Simulation summary

## orthorhombic ZnNiLa2 in Amm2, no. 38, +3% biaxial strain in the (001) plane
HISS results
near-Fermi-level density of states (DOS, window half-width ≈ 0.2 eV): 0.697 states/eV per atom
average electron speed at the Fermi level: 2.713 10⁵ m/s
E(ε) − E(0): 8.504 meV per atom
mean in-plane stress (negative in compression): 1.648 GPa